W8Hg (I4/mmm), +2.4% uniaxial strain along [001] / HISS / computed band gap: 0.00 eV
Ti4C3N (P4/mmm) / PBEsol / Poisson's ratio (Hill average): 0.205 / longitudinal speed of sound in a polycrystal: 10.32 km/s / transverse speed of sound in a polycrystal: 6.283 km/s / elastic Debye temperature: 967.7 K
MgAl2Se4 (I-42m), +3% biaxial strain in (001), no Poisson relaxation / PBEsol / lowest optical phonon at the zone centre (negative if imaginary): 88.69 cm⁻¹ / mean electronic relative permittivity: 5.606 / long-wavelength refractive index (mean over directions): 2.368 / birefringence (extraordinary less ordinary index): -0.097
Ta3Co (P4/mmm) / r2SCAN / computed band gap: 0.00 eV
Y2ScAlN4 (R3m) / PET-OMAD-S (machine-learned potential) / elastic constant C44: 118.6 GPa / Poisson's ratio (Hill average): 0.244 / longitudinal speed of sound in a polycrystal: 7.992 km/s / transverse speed of sound in a polycrystal: 4.651 km/s / elastic Debye temperature: 671.5 K
LaSrMg4 (F-43m) / mBEEF / volume: 29.5 Å³/atom
Co4Ni4AsP3 (I4mm), at 10 GPa / r²SCAN+SOC / density of states within about 0.4 eV of the Fermi level: 0.326 states/eV per atom
Pb2Br2ICl (Pm) / rVV10 / volume: 36.6 Å³/atom